DFT results

Compound  Case  Theory  Remark  Desorption energy (E_des) of the etch product [eV]
fluorinated monoclinic HfO2(-111), with 18.3 F per nm²  reaction Hf(NH2)* + 3 F* → Hf vacancy + HfF3(NH2)(g) at a top Hf atom (originally bonded to already come out onto the surface, 6.3 Å from its site, and has 6 F), in a rebuilt form of the surface, 1.31 nm² cell  HSE06-D3(BJ)//r2SCAN+rVV10  not checked against measurements; the surface has many rebuilt forms, and lower ones may exist; the surface is metastable, as it has a lower form  2.98
amorphous AlF3  reaction AlBr2* + F* → Al vacancy + AlFBr2(g) at a top Al atom (originally bonded to 5 F), 1.39 nm² cell  rev-vdW-DF2//r2SCAN+rVV10  not checked against measurements; one site of one small amorphous model  3.33
β-ZrF4(100) surface  reaction ZrH3* + F* → Zr vacancy + ZrH3F(g) at a top Zr atom (originally bonded to 6 F), 1.54 nm^2 surface supercell  HSE06-D3(BJ)//r2SCAN+rVV10  not checked against measurements  3.60
fluorinated α-Al2O3(0001), with 15.3 F per nm²  reaction Al(OCH3)* + 2 F* → Al vacancy + AlF2(OCH3)(g) at a top Al atom (originally bonded to 3 O and 3 F), 1.37 nm² cell  RPBE//r2SCAN+rVV10  not checked against measurements  2.48
surface-fluorinated wurtzite ZnO(10-10), θ(F) = 11.9 nm⁻²  reaction Zn(C2H5)* + F* → Zn vacancy + ZnF(C2H5)(g) at a top Zn atom (originally bonded to 4 F and 1 O), 1.34 nm^2 surface supercell  rev-vdW-DF2//r2SCAN+rVV10  not checked against measurements; the surface is metastable, as it has a lower form  1.38
β-ZrF4(100) surface  reaction Zr(TMEDA)* + 4 F* → Zr vacancy + ZrF4(TMEDA)(g) (TMEDA = tetramethylethylenediamine) at a top Zr atom (originally bonded to 6 F), 1.54 nm^2 surface supercell  HSE06-D3(BJ)//r2SCAN+rVV10  not checked against measurements  3.11
glassy HfF4  reaction Hf(acac)3* + F* → Hf vacancy + HfF(acac)3(g) at a top Hf atom (originally bonded to 6 F), 1.39 nm^2 surface supercell  HSE06-D3(BJ)//r2SCAN+rVV10  not checked against measurements; a state may be metastable; crowded by its periodic images; includes a rearrangement of the surface; one site of one small amorphous model  3.28
fluorinated β-Ga2O3(010), θ(F) = 11.6 nm⁻²  reaction Ga(TMEDA)* + 3 F* → Ga vacancy + GaF3(TMEDA)(g) (TMEDA = tetramethylethylenediamine) at a top Ga atom (originally bonded to 3 F and 2 O), 1.37 nm^2 surface supercell  r2SCAN+rVV10  not checked against measurements; the surface is metastable, as it has a lower form  5.47